Task: estimate the PBEsol result for intergranular sulfur diffusion along the Σ3(112)[1-10] symmetrical tilt boundary in fcc rhodium (remark: the same calculation in r2SCAN missed its lab check).
Answer: activation energy for diffusion along [1-10] (including any defect formation energy) 0.86 eV, activation energy for diffusion along [11-1] (including any defect formation energy) 2.60 eV, minimum activation energy over directions, referenced to bulk diffusion -1.65 eV and Ea,gb(min) − Ea,bulk + ΔE_seg -2.97 eV